First-principles data

r2SCAN+rVV10 gives Rb3Pr2HoTe6 in C2/m a Rb 4p PDOS per atom integrated over occupied states of 6.0, a rubidium 4p band centre (filled states only, valence band top at zero) of -11.05 eV, a Pr 5d PDOS per atom integrated over occupied states of 1.8, a Ho 5d PDOS per atom integrated over occupied states of 1.8, a Te 5s PDOS per atom integrated over occupied states of 1.7 and a tellurium 5s band centre (filled states only, valence band top at zero) of -9.91 eV.
r2SCAN+rVV10 gives Cs4CaSn3Cl12 in Im-3m a Cs 5p PDOS per atom integrated over occupied states of 6.0, a cesium 5p band centre (filled states only, valence band top at zero) of -8.79 eV, a Sn 5s PDOS per atom integrated over occupied states of 1.9, a tin 5s band centre (filled states only, valence band top at zero) of -5.52 eV, a Sn 5p PDOS per atom integrated over occupied states of 1.4 and a Cl 3p PDOS per atom integrated over occupied states of 5.6.
r2SCAN+rVV10 predicts that C13H9CdNO4 in C2/c has a N 2p PDOS per atom integrated over occupied states of 3.7, a nitrogen 2p band centre (filled states only, valence band top at zero) of -3.91 eV, a H 1s PDOS per atom integrated over occupied states of 0.7, a hydrogen 1s band centre (filled states only, valence band top at zero) of -5.32 eV, a Cd 4d PDOS per atom integrated over occupied states of 10 and a cadmium 4d band centre (filled states only, valence band top at zero) of -5.89 eV.
r2SCAN+U predicts that Ca2CoTiO6 in P21/c has a Co 3d PDOS per atom integrated over occupied states of 6.9, a cobalt 3d band centre (filled states only, valence band top at zero) of -3.51 eV, a Ti 3d PDOS per atom integrated over occupied states of 2.0, a titanium 3d band centre (filled states only, valence band top at zero) of -3.09 eV, an O 2p PDOS per atom integrated over occupied states of 5.1 and an oxygen 2p band centre (filled states only, valence band top at zero) of -2.12 eV.
DFT-r2SCAN predicts that Fe3Pt2 in I4/mmm has a Fe 3d PDOS per atom integrated over occupied states of 6.6, an iron 3d band centre (filled states only, Fermi level at zero) of -3.37 eV, a Pt 5d PDOS per atom integrated over occupied states of 9.0 and a platinum 5d band centre (filled states only, Fermi level at zero) of -3.94 eV.
r2SCAN+rVV10 predicts that C12H22Se2Si2 in P-1 has a Si 3p PDOS per atom integrated over occupied states of 2.0, a C 2p PDOS per atom integrated over occupied states of 3.4, a H 1s PDOS per atom integrated over occupied states of 0.6, a hydrogen 1s band centre (filled states only, valence band top at zero) of -4.70 eV, a Se 4p PDOS per atom integrated over occupied states of 4.3 and a selenium 4p band centre (filled states only, valence band top at zero) of -1.65 eV.
DFT-r2SCAN predicts that Y5Mg4Al4 in I4/m has an Y 4d PDOS per atom integrated over occupied states of 2.0, an yttrium 4d band centre (filled states only, Fermi level at zero) of -1.35 eV, an Al 3p PDOS per atom integrated over occupied states of 3.0 and an aluminum 3p band centre (filled states only, Fermi level at zero) of -1.63 eV.
DFT-r2SCAN predicts that Ti4Ta2Sn3C3 in C2/c has a Sn 5p PDOS per atom integrated over occupied states of 2.8, a tin 5p band centre (filled states only, Fermi level at zero) of -3.91 eV, a C 2p PDOS per atom integrated over occupied states of 3.3 and a carbon 2p band centre (filled states only, Fermi level at zero) of -4.31 eV.